First-principles data

crystal; symmetry; case; method; remark; result
tetragonal ScHf4Rh5; P4/mmm; (101) surface plane, slab thickness = 6.3 Å; r2SCAN; -; specific surface energy 2.2 J m⁻²
CdHgZn2S4; P-42m; neutral Hg vacancy, 32-atom cell; r2SCAN; -; "average displacement of first-nearest-neighbor atoms away from the defect site -0.132 angstrom; maximum displacement of a host atom from its unrelaxed position 0.212 angstrom"
monoclinic SnPtO4; P2/m; substitutional vanadium impurity at the tin site, 1 of 4 replaced; r2SCAN+rVV10; -; "total magnetization of the cell 1 μ_B; maximum atom-resolved spin moment 0.898 μ_B"
rhombohedral Mg2Pb2SnS5; R3m; (11-20) surface plane, slab thickness = 7.9 Å; HISS; doubtful: the cells may differ in a second way, such as a distortion that only some of them made, so their differences needn't come from the stated change; calculated E_gap 2.7 eV
trigonal ordered Ga0.25Al0.75P0.75Sb0.25; P3m1; point defect In(Ga), 1 of 4 replaced; r2SCAN; -; "lattice parameter a 3.998 angstrom; c 13.20 angstrom; mean distance between the dopant and its 4 nearest neighbours 2.542 angstrom; relative change in mean atomic volume 1.459 %"
W2TiMoSe8; Pmm2; P substituting for Se (next to 1 Ti and 2 W), 1 in 16; r2SCAN+rVV10; -; "lattice parameter a 3.334 angstrom; b 12.92 angstrom; c 5.807 angstrom; mean distance between the dopant and its 3 nearest neighbours 2.399 angstrom; relative change in mean atomic volume -0.546 %"
tetragonal Ga5AlSn; P4/mmm; neutral point defect Ga(Sn), supercell size: 28 atoms, reference: pure elements; r2SCAN+SOC; -; E_form 0.0 eV
hexagonal Zr2V3Pt; P63/mmc; (10-10) surface plane, slab thickness = 8.8 Å; r2SCAN+SOC; -; work function φ 3.6 eV
monoclinic In4Ga3P7; Cm; neutral point defect V(Ga) (site 2 of 3), supercell size: 42 atoms, reference: pure elements; PET-OMat-S (machine-learned potential); -; E_form 4.0 eV
SrSc2SnO6; R3; -; MACE-MPA-0 (machine-learned potential); -; volume per atom 13 Å³/atom
rhombohedral ScInO3; R3; point defect H(O) (site 2 of 2), 1 of 24 replaced; r2SCAN+rVV10; -; "total magnetization of the cell 1 μ_B; maximum atom-resolved spin moment 0.167 μ_B"
α-arsenic telluride; C2/m; point defect Mo(As) (6-fold site), with 25% molybdenum; PBEsol+DMFT; -; "largest paramagnetic-state d-shell local moment at long times 0.665 μ_B; largest instantaneous d-electron local moment 1.949 μ_B"